Crystal & Symmetry & Theory & Remark & Result \\
\hline
Ba1 Na4 O3 & I-4m2, No. 119 & r2SCAN & - & formation energy per atom -1.67 eV/atom \\
S2 Tb1 & P21/c, No. 14 & r2SCAN & 4f levels left out & calculated energy band gap 0.61 eV \\